First-principles data

Crystal & Space group & System & Method & Remark & Distance from the N atom to its nearest neighbour, Ge (charge +1) [Å] & Displacement of the N atom from the lattice site (charge +1) [Å] \\
\hline
triclinic Ge4Se3S & #2 & substitutional nitrogen impurity at the selenium site (N_{Se}), an ordered alloy, on the 2i site with 3 Ge neighbours at a mean 2.56 Å & DD-RSH-CAM & this charge state isn't settled & 1.91 & 0.61 \\